SnSSe (space group C2/c), two-dimensional crystal, 1 layer | rVV10 | electron affinity χ 5.49 eV
LaPt<sub>4</sub>Au<sub>8</sub> (space group I4/mmm) | DFT-LDA (remark: doubtful: it includes the strain energy of another functional's geometry) | formation enthalpy -0.23 eV/atom
W<sub>2</sub>Mo<sub>2</sub>Ir<sub>3</sub>Pt (space group Pmm2), point defect v<sub>Ir</sub><sup>0</sup> (site 3 of 3), 32-atom cell, from the pure elements | SCAN+rVV10 (remark: doubtful: it includes the strain energy of another functional's geometry) | defect formation enthalpy ΔH<sub>f</sub> 4.05 eV
Ti<sub>2</sub>CoGa<sub>3</sub> (space group P6<sub>3</sub>/mmc) | PET-OMat-S (machine-learned potential) | lowest q = 0 optical phonon frequency ν<sub>opt</sub> (minus sign if imaginary) 78.72 1/cm